Simulation summary

With optB88-vdW//rev-vdW-DF2, we obtain for the decomposition step of surface-bound cyclic C(CH)CHCHCHCH to cyclic C(C)CHCHCHCH plus adsorbed H on Ir(111) (remark: the same calculation in rev-vdW-DF2 missed its lab check) an activation barrier from the adsorbed reactant of 0.71 eV.